Computed values

- O⁺ fragment ion production via e⁻ + WOCl$_{3}$ → WCl$_{3}$ + O⁺ + 2e⁻ in the gas phase: ωB97M-V//ωB97X-D3(BJ) (remark: not checked against measurements) thermochemical onset at 0 K 20.65 eV
- the gas-phase dissociative ionization e⁻ + SnH3(SH) → SnH3 + SH⁺ + 2 e⁻: CCSD(T)//ωB97X-D3(BJ) (remark: not checked against measurements) thermochemical onset at 0 K 13.44 eV
- the gas-phase dissociative ionization e⁻ + MgFCl → MgF⁺ + Cl + 2 e⁻: ωB97M-V//ωB97X-D3(BJ) (remark: not checked against measurements) thermochemical onset at 0 K 12.56 eV
- CFClI⁺ + Br + 2e⁻ channel in electron ionization of gaseous CFClBrI: B2GP-PLYP-D3(BJ)//ωB97X-D3(BJ) (remark: this method's mean absolute error is over its lab check's limit) thermochemical onset at 0 K 10.28 eV
- gas-phase ion-pair formation e⁻ + Te(OH)(OMe) → Te(OMe)⁺ + OH⁻ + e⁻: CCSD(T)//ωB97X-D3(BJ) (remark: not checked against measurements) thermochemical onset at 0 K 9.43 eV
- the gas-phase dissociative electron attachment e⁻ + CO(OH)2 → C(OH)2 + O⁻, parent molecule: carbonic acid: r2SCAN-D4//ωB97X-D3(BJ) (remark: not checked against measurements) thermochemical onset at 0 K 5.41 eV
- gas-phase ion-pair formation e⁻ + AlMe2(NEtMe) → AlMe2⁻ + NEtMe⁺ (rearranged) + e⁻: CCSD(T)//ωB97X-D3(BJ) (remark: not checked against measurements) thermochemical onset at 0 K 8.36 eV
- gas-phase reaction e + Sb(CF$_{3}$)$_{2}$ → CF$_{3}$⁺ + Sb(CF$_{3}$) + 2e: ωB97M-V//ωB97X-D3(BJ) (remark: not checked against measurements) thermochemical onset at 0 K 11.16 eV